First-principles data

With HSE06 ΔSCF on r2SCAN geometries, we obtain for antisite nitrogen on the boron sublattice neighboring a silicon substitutional on boron in h-BN (at the measured lattice, charge +1, atom: N with 3 N at 1.46 to 1.49 Å, part of the defect) (remark: such values missed their lab check) a core-level N 1s binding-energy shift (relative to the perfect crystal) of 4.65 eV.